Simulation summary

Within r²SCAN+rVV10, the etch step (*Si)2(*SiI)SiI + HI(g) → (*Si)2SiI2 + *SiHI (HI breaking the Si-Si dimer bond) on Si(100)(2×1)-I, one I atop each dimer atom (periodic surface cell, 1.18 nm² in area) (remark: includes the strain of a crowded layer) is found to have a new Si–I bond length in the product of 2.51 Å and a new Si–H bond length in the product of 1.54 Å.